Computed values

Q: What does r²SCAN give for LaRhGe2 (space group Cmcm, no. 63)?
A: The crystallographic density D_x is 7.77 g/cm^3, the decomposition energy ΔE_d (compound minus competing phases) is -13 meV per atom, the cohesive energy is 5.21 eV atom⁻¹ and the density of states at the Fermi level is 0.44 per eV per atom.

Task: estimate the r²SCAN+rVV10 result for PbNbSe2 (space group P-6m2, no. 187).
Answer: crystallographic density D_x 7.85 g/cm^3, decomposition energy ΔE_d (compound minus competing phases) -17 meV per atom, cohesive energy 4.66 eV atom⁻¹ and density of states at the Fermi level 0.45 per eV per atom

In experiments on USi3 (Pm-3m), the density is 8.15 g/cm³ (L12 type, X-ray).
Q: What does r²SCAN give for uranium trisilicide (USi3) (space group Pm-3m, no. 221)?
A: The crystallographic density D_x is 8.32 g/cm^3 and the density of states at the Fermi level is 0.71 per eV per atom.

Task: estimate the r²SCAN result for AuZr5N3 (space group P4/mmm, no. 123).
Answer: crystallographic density D_x 8.51 g/cm^3, decomposition energy ΔE_d (compound minus competing phases) 48 meV per atom, cohesive energy 6.59 eV atom⁻¹ and density of states at the Fermi level 0.32 per eV per atom

Task: estimate the r²SCAN result for ZrAsP (space group P4/nmm).
Answer: crystallographic density D_x 6.10 g/cm^3, decomposition energy ΔE_d (compound minus competing phases) 42 meV per atom, cohesive energy 4.98 eV atom⁻¹ and density of states at the Fermi level 0.35 per eV per atom

In experiments on CaS (Fm-3m), the density is 2.58 g/cm³ (oldhamite, specific gravity) and the cohesive energy is 4.85 eV per atom (rock-salt).
Task: estimate the r²SCAN result for rock-salt CaS (space group Fm-3m).
Answer: crystallographic density D_x 2.59 g/cm^3, decomposition energy ΔE_d (compound minus competing phases) -399 meV per atom and cohesive energy 4.98 eV atom⁻¹

Q: What does PBE give for Pt2Au (space group Fd-3m, no. 227)?
A: The crystallographic density D_x is 18.65 g/cm^3, the cohesive energy is 4.51 eV atom⁻¹ and the density of states at the Fermi level is 0.51 per eV per atom.

Task: estimate the PBE result for CsLi4Pt8 (space group P-6m2, no. 187).
Answer: crystallographic density D_x 10.57 g/cm^3, cohesive energy 4.42 eV atom⁻¹ and density of states at the Fermi level 0.28 per eV per atom

When PbGeS3 (P21/c) is measured, the density is 5.05 g/cm³ (monoclinic).
Task: estimate the r²SCAN+rVV10 result for PbGeS3 (space group P21/c).
Answer: crystallographic density D_x 5.02 g/cm^3, decomposition energy ΔE_d (compound minus competing phases) -14 meV per atom and cohesive energy 3.82 eV atom⁻¹

Q: What does r²SCAN+rVV10 give for RbZr4N5 (space group P63mc, no. 186)?
A: The crystallographic density D_x is 6.34 g/cm^3, the decomposition energy ΔE_d (compound minus competing phases) is 13 meV per atom, the cohesive energy is 6.60 eV atom⁻¹ and the density of states at the Fermi level is 0.16 per eV per atom.

Q: What does r²SCAN give for HfSi3 (space group Cmcm, no. 63)?
A: The crystallographic density D_x is 6.76 g/cm^3, the decomposition energy ΔE_d (compound minus competing phases) is 117 meV per atom, the cohesive energy is 5.40 eV atom⁻¹ and the density of states at the Fermi level is 0.23 per eV per atom.

Task: estimate the r²SCAN result for V2Mo5S13 (space group R3).
Answer: crystallographic density D_x 4.61 g/cm^3 and cohesive energy 4.80 eV atom⁻¹

Task: estimate the r²SCAN result for LiBe4AlN4 (space group P-3m1, no. 164).
Answer: crystallographic density D_x 2.88 g/cm^3 and cohesive energy 5.13 eV atom⁻¹

Task: estimate the r²SCAN+rVV10 result for BaRhIrSb2 (space group I-4m2, no. 119).
Answer: crystallographic density D_x 9.16 g/cm^3, decomposition energy ΔE_d (compound minus competing phases) 51 meV per atom, cohesive energy 4.91 eV atom⁻¹ and density of states at the Fermi level 0.52 per eV per atom

Q: What does r²SCAN+rVV10 give for La2In (space group P63/mmc, no. 194) (nonmagnetic calculation)?
A: The crystallographic density D_x is 6.76 g/cm^3, the cohesive energy is 4.18 eV atom⁻¹ and the density of states at the Fermi level is 1.256 per eV per atom.

Task: estimate the PBE result for CsIrGe (space group P4/nmm, no. 129).
Answer: crystallographic density D_x 5.90 g/cm^3, decomposition energy ΔE_d (compound minus competing phases) -67 meV per atom, cohesive energy 4.19 eV atom⁻¹ and density of states at the Fermi level 0.31 per eV per atom

Task: estimate the r²SCAN result for Th3Au (space group P4/mmm, no. 123).
Answer: crystallographic density D_x 12.64 g/cm^3, cohesive energy 5.62 eV atom⁻¹ and density of states at the Fermi level 0.89 per eV per atom

Task: estimate the r²SCAN result for KSrFe4As4 (space group P4/mmm, no. 123).
Answer: crystallographic density D_x 5.19 g/cm^3, cohesive energy 3.78 eV atom⁻¹ and density of states at the Fermi level 0.56 per eV per atom

Task: estimate the r²SCAN result for NbCo2Ni (space group P4/mmm, no. 123).
Answer: crystallographic density D_x 9.42 g/cm^3, cohesive energy 5.23 eV atom⁻¹ and density of states at the Fermi level 0.296 per eV per atom

Experimentally, Li2TiO3 (C2/c) has a density of 3.42 g/cm³.
Q: What does r²SCAN+rVV10 give for lithium metatitanate (Li2TiO3) (space group C2/m, no. 12)?
A: The crystallographic density D_x is 3.49 g/cm^3, the decomposition energy ΔE_d (compound minus competing phases) is -62 meV per atom and the cohesive energy is 5.70 eV atom⁻¹.

Q: What does r²SCAN+rVV10 give for CaLaTeI3 (space group P21/m)?
A: The crystallographic density D_x is 4.90 g/cm^3, the decomposition energy ΔE_d (compound minus competing phases) is 31 meV per atom and the cohesive energy is 4.03 eV atom⁻¹.

In the lab, ZnF2 (P42/mnm) shows a density of 4.84 g/cm³ (tetragonal) and a cohesive energy of 3.63 eV per atom (heats of formation).
Q: What does r²SCAN give for rutile zinc fluoride?
A: The crystallographic density D_x is 4.96 g/cm^3, the decomposition energy ΔE_d (compound minus competing phases) is -2559 meV per atom and the cohesive energy is 3.67 eV atom⁻¹.

Q: What does rev-vdW-DF2 give for La2BiI2 (space group R-3m, no. 166)?
A: The crystallographic density D_x is 6.22 g/cm^3, the decomposition energy ΔE_d (compound minus competing phases) is -8 meV per atom and the density of states at the Fermi level is 0.42 per eV per atom.

Task: estimate the r²SCAN+D4 result for niobium dioxide bromide (NbO2Br) (space group P21/m, no. 11).
Answer: crystallographic density D_x 4.84 g/cm^3 and decomposition energy ΔE_d (compound minus competing phases) -9 meV per atom